Simulation summary

Calculations on gaseous SnOF2 (name: difluorooxotin) with ωB97M-V without VV10//ωB97X-D3(BJ) (remark: not checked against measurements) yield an isotropic static electronic polarizability of 5.79 Å3. With r2SCAN meta-GGA, we obtain for a Ga atom (bonded to 4 O; 3.09 Å from the defect) at an O vacancy (charge +2; the missing O was bonded to 1 In, 1 Ga and 2 Zn; nearest metals Zn at 2.6 Å, Zn at 2.9 Å, Ga at 3.1 Å, In at 3.1 Å and In at 3.4 Å) in amorphous multicomponent oxide with In, Ga and Zn cations in a mole ratio of 3:1:2 (remark: such values missed their lab check; a learned potential made the glass; includes a lasting rearrangement of the glass; the sign means little, as η is near 1) a C_Q(⁷¹Ga) of 11.3 MHz and an electric field gradient asymmetry parameter of 0.97. Calculations on Ge-doped zinc-blende Al0.75Sc0.25N (6.25% of cation sites) with 2.08% compensating cation vacancies (relaxed lattice parameters and positions (zero stress), one Al32Sc12Ge3N48 SQS, no configurational averaging) with HSE06 on r2SCAN+rVV10 geometries (remark: this method missed its lab check) yield a computed band gap Eg (counting any defect levels) of 2.99 eV. Calculations on an antipolar Pbca Hf0.5Zr0.5O2 (100) slab in vacuum (6 cation layers) (indices defined for lattice constants 10.0, 5.2, 5.1 Å, hafnium and zirconium occupying alternate planes, double-sided adsorption with 4 H2O per side in a 27 Å² cell) with HSE06 on r2SCAN+rVV10 geometries (remark: this method missed its lab check; some molecules are loosely bound and turn easily; sensitive to the arrangement of H; the k-mesh can miss a band edge) yield an ionisation energy I from bulk Ev (mean of top and bottom faces) of 8.78 eV. Calculations on an isolated pair of neutral Br and I atoms (lowest electronic state found, relative to the separate atoms) with scalar-relativistic Hartree-Fock (remark: not checked against measurements) yield a pair interaction energy at an interatomic distance of 1.3 Å of 73.23 eV, a pair interaction energy at an interatomic distance of 1.4 Å of 49.74 eV, a pair interaction energy at an interatomic distance of 1.5 Å of 33.29 eV, a pair interaction energy at an interatomic distance of 1.6 Å of 21.84 eV, a pair interaction energy at an interatomic distance of 1.8 Å of 8.543 eV and a pair interaction energy at an interatomic distance of 2 Å of 2.518 eV. With G₀W₀@r2SCAN + r2SCAN relaxation energies, we obtain for N on O's site in HfO2 (space group P42/nmc) (remark: a charge may not be stable; the host's gap may be too narrow; not converged with the cell's size; not checked against measurements) a (+3/+4) defect level above the top of the valence band of 1.81 eV and a (+1/+2) defect level above the top of the valence band of 2.03 eV. Calculations on an interstitial O2 molecule in amorphous In-Ga-Zn oxide (In:Ga:Zn = 3:2:1) (at a site beside a void where it rests at charge 0 as a triplet O2 molecule, with O bonded to no metal, and O bonded to no metal) with HISS (remark: a learned potential made the glass; not checked against measurements, and a related check on crystals missed; one site in one model) yield a (-2/0) defect level below the bottom of the conduction band of 0.88 eV, a (-1/0) defect level below the bottom of the conduction band of 0.91 eV and a (-2/-1) defect level below the bottom of the conduction band of 0.86 eV. With rev-vdW-DF2, we obtain for Rh(100) with one Rh atom 1.8 Å below the surface replaced by Pt (remark: this method missed its lab check on pure metals) an E_sub (Pt replacing Rh, solid Pt and Rh as references) of 0.01 eV and a ΔE_seg (this site minus the equivalent site at 3.7 Å depth) of 0.07 eV. Calculations on the gas-phase reaction HfI4 + cyclo[NHSiH2NHSiH2] → Hf(cyclo[NSiH2NHSiH2])I3 + HI (second reactant: a molecular model of a silazane ring of two Si; surface modeled: silicon nitride) with PW6B95-D3(BJ)//ωB97X-D3(BJ) (remark: not checked against measurements; a structure keeps a stray imaginary mode) yield an enthalpy of reaction at 298 K of 27.3 kJ/mol. With B2GP-PLYP-D3(BJ)//ωB97X-D3(BJ), we obtain for dissociative electron attachment to gas-phase OsOF2 yielding F⁻ and OsOF (remark: not checked against measurements) a thermodynamic threshold (T = 0 K) of 1.42 eV. Calculations on the aqueous In(OH)2(H2O)-NHIn(OH)2(H2O) + F⁻ reaction (In–N cleavage, InN cluster model) (3 added explicit waters, c(etchant) = 1 mol/L, via initial addition of the new group to the metal) with PBE0-D3(BJ)/SMD//B3LYP-D4 (remark: this method missed its lab check; the metal has fewer neighbors than in many solids, so may react far more easily than its film; the metal may hold too few waters; ωB97M-V's barriers on metals are below measured ones; forms with a further bridge, which can be much lower, were left out) yield a Gibbs free energy barrier at 25 °C (largest rise from the reactants or any preceding minimum) of 67.0 kJ/mol and a log10 of the per-bond transition state theory rate in s⁻¹ at 25 °C in 1 M etchant of 1.0. Calculations on gaseous B(SMe)3 (name: tris(methanethiolato)borane) with binary-encounter-Bethe (BEB) theory on Hartree-Fock orbitals with an ωB97M-V threshold (remark: not checked against measurements) yield a kiz (Maxwellian, Te = 2 eV) of 8.9e-16 m³/s, a kiz (Maxwellian, Te = 3 eV) of 6.1e-15 m³/s, a kiz (Maxwellian, Te = 5 eV) of 3.5e-14 m³/s and a kiz (Maxwellian, Te = 10 eV) of 1.6e-13 m³/s.